| Compound | Space group | System | Method | Mean distance from N to 2 N neighbours for the other of the defect's two N [Å] | Mean distance from N to 2 N neighbours for one of the defect's two N [Å] |
|---|---|---|---|---|---|
| wurtzite GaN | P63mc | interstitial N next to interstitial N, charge +1, C1 symmetry | RPBE at r²SCAN's lattice | 1.381 | 1.383 |